DFT results

1. Ca₂AuSn (P4/mmm): r2SCAN volume 25.9 Å3/atom